Simulation summary

Task: estimate the HSE result for Cd substituting for Al (site 1 of 5) in InAl5AsSb5 (P3m1) (1 in 20) (remark: doubtful).
Answer: calculated maximum gap around the Fermi energy 0.895 eV, cell spin magnetic moment 0.000 Bohr magnetons and maximum local spin moment 0.000 Bohr magnetons

Task: estimate the r²SCAN result for a neutral vacant Ge site (site 9 of 10) in Ge10SiSn (P3m1, No. 156) (48-atom cell, from the pure elements) (remark: doubtful).
Answer: E_f 2.33 eV

Q: What does HSE12 give for AgPrSb2 (P4/nmm, No. 129)?
A: The calculated energy band gap is 0.00 eV.

Q: What does PET-MAD-S 1.6 (machine-learned potential) give for AtCdCl (C2, No. 5)?
A: The ΔH_mix relative to CdAt2 (I-42d) and CdCl2 (I-42d) is 7.34 meV per atom.

Q: What does HSE give for neutral antisite Sc on the Ga sublattice (next to 2 Co, 7 Ga and 2 Sc) in CoGa10NiSc2 (P4/mmm, No. 123) (28-atom cell)?
A: The density of electronic states g(E) within roughly 0.4 eV on either side of the Fermi level is 0.275 states/eV per atom.

Q: What does GGA-PBEsol give for a neutral Ni vacancy (5-fold site) in Ca2Ni3CuGa4 (P-4m2) (30-atom cell)?
A: The density of electronic states g(E) within roughly 0.4 eV on either side of the Fermi level is 0.577 states/eV per atom.

Task: estimate the PET-MAD-S 1.6 (machine-learned potential) result for BaS4Se2Ta2 (Cm, No. 8).
Answer: ΔHf -1.27 eV/atom

Task: estimate the HSE result for AlBr8Cu2Ga (C2, No. 5).
Answer: threshold energy for strong absorption (10 per micrometer) 4.054 eV, reflectance at 589 nm 10.84 %, index of refraction at 589 nm 1.982, extinction coefficient κ (λ = 589 nm) 0.000, index of refraction at 193 nm 2.238 and extinction coefficient κ (λ = 193 nm) 0.600

Q: What does GGA-PBEsol give for Ba2Ga3In5 (P-4m2, No. 115)?
A: The calculated energy band gap is 0.00 eV.

Task: estimate the rVV10 result for BiHO6Se2 (Cmc21, No. 36).
Answer: unit cell dimension a 5.779 Å, b 6.786 Å, cell parameter along the c axis 17.47 Å, crystal density 4.497 g cm⁻³, mean distance to the closest neighbouring atom 1.637 Å and mean layer spacing 8.736 Å

Task: estimate the optB88-vdW result for a neutral Hg vacancy (next to 3 S and 1 Se) in Hg2SSe (P3m1) (36-atom cell, from the pure elements) (remark: doubtful: it includes the strain energy of another functional's geometry).
Answer: E_f 1.59 eV

Task: estimate the r2SCAN+rVV10 result for the (110) surface of full-Heusler HfNi2Sn (Fm-3m) (4.4 Å film).
Answer: workfunction 4.32 eV

Task: estimate the AM05 result for B8OsPu2Ru (Amm2, No. 38) (remark: not the ground state).
Answer: calculated energy band gap 0.00 eV

Task: estimate the GGA-PBEsol result for BiIn3Sn (C2/m, No. 12) (remark: doubtful).
Answer: density of electronic states g(E) within roughly 0.4 eV on either side of the Fermi level 0.455 states/eV per atom

Task: estimate the PET-OMat-S (machine-learned potential) result for Cu2ScY (P4/mmm, No. 123) (remark: without LO-TO splitting).
Answer: ω_max(Γ) 201 1/cm

Q: What does optB86b-vdW give for a substitutional Se impurity at the P site (site 1 of 2) in P3Sc4Te (P63/mmc, No. 194) (1 in 18)?
A: The density of electronic states g(E) within roughly 0.4 eV on either side of the Fermi level is 0.316 states/eV per atom.